DFT results

Task: estimate the r2SCAN result for a Ga dopant on a Sn site in SnIrNb6 (space group #200) (on 1 of 4 sublattice sites).
Answer: a-axis length 5.202 angstrom, ⟨d⟩ from the doped site to its 12 NNs 2.878 angstrom and relative change in mean atomic volume -0.991 %

Q: What does SCAN+rVV10 give for the (001) facet of GaTi (space group #141) (14.4-Å-thick slab)?
A: The calculated E_gap is 0.00 eV.

Task: estimate the rVV10 result for a vanadium dopant on a Pt site (site 2 of 2) in Pt2Hf2Se3Te5 (space group #1) (on 1 of 4 sublattice sites) (remark: doubtful: two programs disagree under rVV10).
Answer: DOS within ~0.4 eV of EF 0.346 states/eV per atom, M_tot per cell 1.165 Bohr magnetons and maximum atom-resolved spin moment 1.366 Bohr magnetons

Task: estimate the r2SCAN+SOC result for a neutral Sn-on-Ag antisite in SnAg2Pd9 (space group #123) (24-atom supercell).
Answer: DOS within ~0.4 eV of EF 0.744 states/eV per atom